CO2 adsorbed on hydroxylated monoclinic ZrO2(-111), with 4.5 bridging OH per nm², coverage 0.75 per nm², intact; r2SCAN+rVV10 (remark: a bond of the surface opens); shortest C(adsorbate)-Zr(surface) bond length 2.66 Å; shortest O(adsorbate)-Zr(surface) bond length 2.28 Å; shortest C(adsorbate)-O(surface) bond length 1.36 Å; largest C-O bond length change upon adsorption 0.111 Å